Calculated properties

| formula | space group | case | functional | remark | result |
|---|---|---|---|---|---|
| Ba2LaRuO6 | P-1, triclinic | Co replacing Ru, substituted fraction x = 1/4 | HISS | not the ground state | computed electronic gap between occupied and empty levels 1.986 eV; net spin magnetic moment per cell 11 Bohr magnetons; maximum spin magnetic moment on a single atom 2.105 Bohr magnetons |
| Ca4Ag3Bi | R-3m, rhombohedral | - | vdW-DF-cx | - | E_form -0.49 eV atom⁻¹ |
| Mg6RhIn2 | P31m, trigonal | neutral Rh on the In site, periodic cell with 54 atoms | hybrid DFT (HSE06) | - | D(E) averaged from about 0.4 eV below to about 0.4 eV above E_F 0.324 states/eV per atom |
| RbSrSb | P4/nmm | - | PET-OMat-S+D3(BJ) (machine-learned potential) | - | isotropic shear modulus μ (Hill approximation) 7.79 GPa; E_VRH 20.23 GPa; second-order elastic constant C11 30.13 GPa; second-order elastic constant C12 6.11 GPa; second-order elastic constant C13 12.24 GPa; second-order elastic constant C33 29.95 GPa |
| Y3AuZn2 | P-3m1, trigonal | (11-20)-oriented surface, t_film = 5.0 Å | DFT (PBEsol) | - | D(E) averaged from about 0.2 eV below to about 0.2 eV above E_F 1.162 states/eV per atom |
| PdNiF6 | R-3, rhombohedral | (11-20)-oriented surface, t_film = 9.8 Å | hybrid DFT (HSE06) | - | average nearest-neighbour interatomic distance 1.902 Å; extent of the slab's atomic coordinates along the surface normal 10.73 Å; smallest interatomic separation 1.842 Å |
| Ta2Fe3Co | P63/mmc, hexagonal | (10-10)-oriented surface, t_film = 8.1 Å | DFT (r2SCAN) | - | electron work function 4.39 eV |
| TaMo3Se7Te | P3m1, trigonal | P replacing Te, substituted fraction x = 1/4 | MACE-MPA-0 (machine-learned potential) | doubtful: it includes the strain energy of another functional's geometry | substitutional energy 0.23 eV |